First-principles data

Calculations on the platinum vanadium oxide Pt2VO6 (C2/m) with r²SCAN+U yield a shear modulus of 70 GPa and a Young's modulus of 186 GPa.
With hybrid DFT (HSE06), we obtain for Sr2BC3O5N3 (R3) a calculated band gap of 5.8 eV.
With Boltzmann equation in r²SCAN, we obtain for the silver copper gallium oxide AgCuGa2O4 (P-6m2) a share of the lattice thermal conductivity that is tunnelling between modes at 300 K by the Boltzmann equation in r2SCAN of 1.00 %, a ratio of the best direction's lattice thermal conductivity to the worst's at 300 K by the Boltzmann equation in r2SCAN of 1.41, a lattice thermal conductivity in its worst direction at 300 K by the Boltzmann equation in r2SCAN of 19.59 W/(m K), a mean width of the phonons, as a share of their frequency, at 300 K by the Boltzmann equation in r2SCAN of 1.50 % and a mean lattice thermal conductivity in r2SCAN at 300 K of 22.3 W/(m K).
With DFT (r2SCAN), we obtain for the manganese osmium aluminum germanide MnOs2Al3Ge2 (P4/mmm) a bulk modulus of 156 GPa.
With hybrid DFT (HSE06), we obtain for the zinc gallium tin nitride ZnGa2SnN4 (I-42m) a calculated least direct gap of 1.94 eV and a density of 6.37 g/cm³.
Calculations on the rubidium yttrium scandium sulfide Rb2YScS4 (R-3m) with hybrid DFT (HSE06) yield a calculated band gap of 3.0 eV.
With DFT (r2SCAN), we obtain for CuAuSe3S (P21/m) a formation energy of -0.1 eV/atom.
With DFT (r2SCAN), we obtain for the (111) surface of Ca2SnO4 (Pmc21) a surface energy of 1.3 J/m2.
With DFT (PBEsol), we obtain for the Ti-Nb-V-Mo compound TiNbV3Mo (R3m) a density of 7.18 g/cm³, an energy above competing phases of 27 meV/atom and a states at Fermi level of 1.37 per eV per atom.
With hybrid DFT (HSE06), we obtain for Tl2GeTe5 (I4/mcm) (remark: without spin-orbit coupling) a calculated band gap of 0.1 eV. Measurements on Tl2GeTe5 (P4/mbm) find a band gap of 0.17 eV (Seebeck curve shape).
Calculations on the (11-20) surface of MgSi10C10 (P3m1) with DFT (r2SCAN) yield an ionization energy of 5.1 eV.
Calculations on MgZnSe2 (R3m) (temperature: 300, mass of: Zn, mass: 300.0) with Boltzmann equation in r²SCAN+rVV10, with Zn's mass set to 300 yield a mean lattice thermal conductivity at 300 K by the Boltzmann equation in r2SCAN, with one element's mass changed of 5.88 W/(m K), a lattice thermal conductivity in its best direction at 300 K by the Boltzmann equation in r2SCAN, with one element's mass changed of 7.49 W/(m K), a lattice thermal conductivity in its worst direction at 300 K by the Boltzmann equation in r2SCAN, with one element's mass changed of 2.66 W/(m K), a ratio of the best direction's lattice thermal conductivity to the worst's at 300 K by the Boltzmann equation in r2SCAN, with one element's mass changed of 2.82, a mean lattice thermal conductivity with one isotope of each element at 300 K by the Boltzmann equation in r2SCAN, with one element's mass changed of 6.29 W/(m K) and a mean width of the phonons, as a share of their frequency, at 300 K by the Boltzmann equation in r2SCAN, with one element's mass changed of 0.85 %.
Calculations on CsMnF3 (Pm-3m) (temperature: 300, grain: 50) with Boltzmann equation in PET-OMat, on a structure that the potential relaxed and DFT didn't yield a share of the lattice thermal conductivity that is tunnelling between modes at 300 K by the Boltzmann equation in a learned potential of 9.52 %, a share of the heat-carrying phonons' scattering that is by four-phonon collisions at 300 K by the Boltzmann equation in a learned potential of 10.5 %, a free path beyond which half of the heat is carried at 300 K by the Boltzmann equation in a learned potential of 7.0 nm, a lattice thermal conductivity along a at 300 K by the Boltzmann equation in a learned potential of 2.53 W/(m K), a lattice thermal conductivity along b at 300 K by the Boltzmann equation in a learned potential of 2.53 W/(m K) and a lattice thermal conductivity along c at 300 K by the Boltzmann equation in a learned potential of 2.53 W/(m K).
Calculations on Y2Zr2O7 (Fd-3m) with an optimally tuned hybrid (PBE-based) yield a tuned share of exact exchange at short range of 26.0 % and a spread of the Wannier function that it's tuned on of 1.16 Å².
Calculations on AgAuAs2Te2 (C2) with r²SCAN+rVV10 yield a formation energy of 0.0 eV/atom.
Calculations on the thallium gold sulfide TlAuS2 (I-42d) with optB86b-vdW yield a calculated band gap of 0.0 eV.
Calculations on the copper mercury gallium sulfide CuHg2GaS4 (I-42m) (temperature: 300) with DFT (r2SCAN) yield a lattice thermal conductivity in its best direction at 300 K by the Boltzmann equation in r2SCAN of 1.30 W/(m K), a mean lattice thermal conductivity with one isotope of each element at 300 K by the Boltzmann equation in r2SCAN of 1.09 W/(m K), a share of the heat-carrying phonons' scattering that is by four-phonon collisions at 300 K by the Boltzmann equation in r2SCAN of 36.0 %, a free path beyond which half of the heat is carried at 300 K by the Boltzmann equation in r2SCAN of 5.9 nm, a lattice thermal conductivity along a at 300 K by the Boltzmann equation in r2SCAN of 1.30 W/(m K) and a lattice thermal conductivity along b at 300 K by the Boltzmann equation in r2SCAN of 1.30 W/(m K).
Calculations on the ruthenium gallium germanide Ru4GaGe3 (P4/mmm) with Meep, on r²SCAN+rVV10 yield a contrast of the mask's dense lines of 99.1 % and a mask's difference in best focus between two pitches of 8.4 nm.
With r²SCAN's bands fitted to HSE06's (with spin-orbit coupling), we obtain for the thallium indium selenide Tl3InSe4 (I-42m) (temperature: 600, bands: hse06, carriers: electrons, doping: 19) a band gap of the bands used, in HSE06 with spin-orbit coupling of 0.85 eV.
With DFT (r2SCAN), we obtain for Li2SnS2Cl2 (R-3m) a density of 2.88 g/cm³ and a cohesive energy of 3.47 eV/atom.
With phonons at Γ and the response to a field (r²SCAN+U), we obtain for the potassium thallium copper oxide KTl3Cu4O4 (Cm) (temperature: 300, bands: hse06, carriers: holes, doping: 19) a static permittivity, as AMSET was given it of 12.3 and a polar phonon's effective energy of 21 meV.
Calculations on TiV6O17 (C2/m) with r²SCAN+D4 yield a volume of 13 Å³/atom.
With DFT (r2SCAN), we obtain for the (010) surface of Bi8Zr3Ti5O28 (P1) a surface energy of 0.8 J/m2.
With DFT (r2SCAN), we obtain for LaHoTi2O5S2(001) surface (I4mm) a surface energy of 0.3 J/m2.